DFT results

* non-crystalline In–Ga–Zn oxide with [In]:[Ga]:[Zn] = 2:1:3, In atom (neighbours O at 2.11, 2.14, 2.18, 2.18, 2.43 and 2.58 Å; nearest metal Zn at 3.20 Å; 2.19 Å from the defect) at an O vacancy (charge +2; the missing O was bonded to 3 In and 1 Zn; nearest metals In at 2.2 Å, Zn at 2.4 Å, In at 2.4 Å, In at 2.5 Å and Zn at 2.8 Å): r2SCAN ΔSCF (remark: not checked against measurements; a learned potential made the glass; without the cell's charged background, about 0.2 eV higher per unit of positive charge) In 3d core-level binding energy shift relative to the In average in the defect-free film 0.61 eV
* a-In2O3, In atom (with a share of the trapped electrons; neighbours O at 2.22, 2.23, 2.23 and 2.33 Å; nearest metal In at 3.33 Å; 3.0 Å from the defect) at interstitial H (charge -1; as a hydroxyl; nearest metals In at 2.5 Å, In at 2.6 Å, In at 2.8 Å, In at 2.9 Å and In at 3.0 Å): LAK ΔSCF on r2SCAN geometries (remark: not checked against measurements; a learned potential made the glass; it may ionize in a larger cell; metals trap two of the electrons, and in HSE06 such forms are almost never as stable as charge +1; includes a lasting rearrangement of the glass; without the cell's charged background, about 0.2 eV higher per unit of positive charge) In 3d core-level binding energy shift relative to the In average in the defect-free film -0.48 eV
* amorphous indium gallium oxide with an atomic In:Ga ratio of 1:5, In atom (neighbours O at 2.14, 2.16, 2.18, 2.18, 2.21 and 2.37 Å; nearest metal Ga at 2.97 Å; 3.99 Å from the defect) at an O vacancy (charge +2; the missing O was bonded to 3 Ga; nearest metals Ga at 1.4 Å, Ga at 2.2 Å, Ga at 2.4 Å, Ga at 3.4 Å and Ga at 3.5 Å): r2SCAN ΔSCF (remark: not checked against measurements; a learned potential made the glass; the structure isn't a minimum in HSE06; includes a lasting rearrangement of the glass; without the cell's charged background, about 0.2 eV higher per unit of positive charge) In 3d core-level binding energy shift relative to the In average in the defect-free film 0.10 eV
* amorphous indium zinc oxide with an atomic In:Zn ratio of 2:1, In atom (with a share of the trapped electrons; neighbours O at 2.14, 2.16, 2.21 and 2.62 Å; nearest metal Zn at 2.65 Å; 3.39 Å from the defect) at interstitial H (charge -1; as a hydroxyl; nearest metals Zn at 2.4 Å, Zn at 2.6 Å, In at 2.7 Å, In at 2.8 Å and In at 2.8 Å): r2SCAN ΔSCF (remark: not checked against measurements; a learned potential made the glass; it may ionize in a larger cell; metals trap two of the electrons, and in HSE06 such forms are almost never as stable as charge +1; without the cell's charged background, about 0.2 eV higher per unit of positive charge) In 3d core-level binding energy shift relative to the In average in the defect-free film -0.45 eV
* amorphous indium zinc oxide with an atomic In:Zn ratio of 1:2, In atom (with a share of the trapped electrons; neighbours O at 2.11, 2.16 and 2.39 Å; nearest metal In at 3.10 Å; 3.88 Å from the defect) at an O vacancy holding one H (charge -1; as H on metal; the missing O was bonded to 2 In and 2 Zn; nearest metals Zn at 1.9 Å, In at 2.1 Å, Zn at 2.4 Å, In at 2.5 Å and Zn at 2.9 Å): HSE06 ΔSCF on r2SCAN geometries (remark: not checked against measurements; a learned potential made the glass; it may ionize in a larger cell; metals trap two of the electrons, and in HSE06 such forms are almost never as stable as charge +1; includes a lasting rearrangement of the glass; without the cell's charged background, about 0.2 eV higher per unit of positive charge) In 3d core-level binding energy shift relative to the In average in the defect-free film -0.72 eV
* CuAu-type In0.5Ga0.5As, silver dopant on a gallium site, In and Ga in alternate (001) planes (the real alloy is mostly random), charge -2, atom: In with 4 As at 2.58 to 2.64 Å, 4.2 Å from the defect: HSE06 ΔSCF on r2SCAN geometries (remark: such values missed their lab check, which had only other elements; one k-point can split like atoms by about 0.3 eV) E_B(In 3d) − E_B(In 3d, perfect crystal) -0.52 eV
* non-crystalline In–Ga–Zn oxide with [In]:[Ga]:[Zn] = 3:2:1, In atom (neighbours O at 2.13, 2.15, 2.16, 2.20 and 2.22 Å; H at 1.88 Å; nearest metal Ga at 3.08 Å; 1.88 Å from the defect) at an O vacancy holding two H (charge +2; as one H on metal and a hydroxyl; the missing O was bonded to 2 In and 1 Ga; nearest metals In at 2.0 Å, In at 2.1 Å, Ga at 2.8 Å, Ga at 3.0 Å and Ga at 3.4 Å): r2SCAN ΔSCF (remark: not checked against measurements; a learned potential made the glass; without the cell's charged background, about 0.2 eV higher per unit of positive charge) In 3d core-level binding energy shift relative to the In average in the defect-free film -0.13 eV
* amorphous HfO2 on amorphous In3GaZn2O8, In atom (bonded to 5 O at 2.05 to 2.34 Å and 1 F at 2.32 Å; bonded to the added F; 3.3 Å into the amorphous In3GaZn2O8 from the interface) at an O vacancy with added F (charge +1; 2.8 Å into the amorphous In3GaZn2O8 from the interface) in a stack: HSE06 ΔSCF (remark: atoms' shifts narrowly missed their lab check; one small model of the interface) indium 3d binding energy minus its average over the interior of the amorphous In3GaZn2O8 lacking the defect 0.47 eV
* non-crystalline In–Ga–Zn oxide with [In]:[Ga]:[Zn] = 10:1:1, In atom (neighbours O at 2.04, 2.08, 2.18, 2.24, 2.27 and 2.53 Å; nearest metal In at 3.12 Å), defect-free, quenched sample 5: r2SCAN ΔSCF (remark: not checked against measurements; a learned potential made the glass) In 3d core-level binding energy shift relative to the In average in the defect-free film -0.27 eV
* amorphous In-Ga oxide (In:Ga = 2:1), In atom (with a share of the trapped electrons; neighbours O at 2.16, 2.17, 2.20 and 2.64 Å; nearest metal In at 2.83 Å; 4.54 Å from the defect) at interstitial H (charge -1; as a hydroxyl; nearest metals Ga at 2.5 Å, In at 2.6 Å, In at 2.7 Å, Ga at 2.8 Å and In at 3.5 Å): r2SCAN ΔSCF (remark: not checked against measurements; a learned potential made the glass; it may ionize in a larger cell; metals trap two of the electrons, and in HSE06 such forms are almost never as stable as charge +1; without the cell's charged background, about 0.2 eV higher per unit of positive charge) In 3d core-level binding energy shift relative to the In average in the defect-free film -0.59 eV
* non-crystalline In–Ga–Zn oxide with [In]:[Ga]:[Zn] = 4:1:1, In atom (with a share of the trapped electrons; neighbours O at 2.13, 2.19, 2.21 and 2.24 Å; nearest metal In at 2.87 Å; 4.19 Å from the defect) at interstitial H (charge -1; as a hydroxyl; nearest metals In at 2.5 Å, In at 2.5 Å, Zn at 2.5 Å, In at 2.8 Å and In at 3.0 Å): HSE06 ΔSCF on r2SCAN geometries (remark: not checked against measurements; a learned potential made the glass; metals trap two of the electrons, and in HSE06 such forms are almost never as stable as charge +1; includes a lasting rearrangement of the glass; without the cell's charged background, about 0.2 eV higher per unit of positive charge) In 3d core-level binding energy shift relative to the In average in the defect-free film -0.08 eV
* amorphous indium gallium oxide with an atomic In:Ga ratio of 1:1, In atom (neighbours O at 2.06, 2.10, 2.16 and 2.21 Å; H at 1.80 Å; nearest metal Ga at 3.14 Å; 1.8 Å from the defect) at an O vacancy holding two H (charge 0; as two H on metals; the missing O was bonded to 3 In and 1 Ga; nearest metals In at 1.9 Å, In at 2.1 Å, Ga at 2.4 Å, In at 2.5 Å and In at 3.9 Å): r2SCAN ΔSCF (remark: not checked against measurements; a learned potential made the glass) In 3d core-level binding energy shift relative to the In average in the defect-free film -0.19 eV